Ba3Sb2F (Cmcm) by r2SCAN+rVV10 -> Ba–F nearest-neighbor distance 2.59 Å, Ba–Sb nearest-neighbor distance 3.51 Å
La3CSb (P63/mmc) by r2SCAN+rVV10 -> La–C nearest-neighbor distance 2.55 Å, La–Sb nearest-neighbor distance 3.54 Å
Ce2Pt2In (P4/mbm) by r2SCAN -> Ce–Pt nearest-neighbor distance 2.90 Å, Pt–In nearest-neighbor distance 3.07 Å
NaGdCr2O8 (I-4m2) by r2SCAN -> Cr–O nearest-neighbor distance 1.64 Å, Gd–O nearest-neighbor distance 2.35 Å, Na–O nearest-neighbor distance 2.38 Å
K2NaBiCl6 (P21/c) by r2SCAN+rVV10 -> Bi–Cl nearest-neighbor distance 2.71 Å, Na–Cl nearest-neighbor distance 2.73 Å, K–Cl nearest-neighbor distance 3.10 Å
Ca2Ni12Ge7 (P-6) by r2SCAN -> Ni–Ge nearest-neighbor distance 2.27 Å, Ca–Ge nearest-neighbor distance 2.98 Å
Rb3Mg2SnBr9 (P-3m1) by r2SCAN+rVV10 -> Mg–Br nearest-neighbor distance 2.64 Å, Sn–Br nearest-neighbor distance 2.88 Å, Rb–Br nearest-neighbor distance 3.82 Å
Na2BaMnCl8 (P2/m) by r2SCAN+U+rVV10 -> Mn–Cl nearest-neighbor distance 2.27 Å, Na–Cl nearest-neighbor distance 2.80 Å, Ba–Cl nearest-neighbor distance 3.10 Å
Hf3Mn2Ru (Cmmm) by r2SCAN -> Hf–Mn nearest-neighbor distance 2.73 Å, Hf–Ru nearest-neighbor distance 2.79 Å
BiInWO6 (P-31c) by r2SCAN -> W–O nearest-neighbor distance 1.93 Å, In–O nearest-neighbor distance 2.15 Å, Bi–O nearest-neighbor distance 2.38 Å
Co2RhS4 (C2/m) by r2SCAN -> Co–S nearest-neighbor distance 2.20 Å, Rh–S nearest-neighbor distance 2.39 Å
C12H13BN8 (P21) by r2SCAN+rVV10 -> H–N nearest-neighbor distance 1.07 Å, C–H nearest-neighbor distance 1.08 Å, C–N nearest-neighbor distance 1.32 Å, B–N nearest-neighbor distance 1.53 Å